{"formula": "HfSiTe4", "sg": "Cmc2_1", "xc": "LAK", "remark": "doubtful: it includes the strain energy of another functional's geometry", "formation energy from the elements [eV per atom]": -0.38}
{"formula": "Mg2SrBa3P3Cl3", "sg": "Cm", "xc": "SevenNet-0 (machine-learned potential)", "formation energy from the elements [eV per atom]": -1.44}
{"formula": "W2GaCuO8", "sg": "C2/c", "xc": "DFT (LDA)", "remark": "doubtful: it includes the strain energy of another functional's geometry", "formation energy from the elements [eV per atom]": -2.19}
{"formula": "Ga2Sc2Mg", "sg": "P4/mbm", "xc": "DFT-PBEsol", "formation energy from the elements [eV per atom]": -0.55}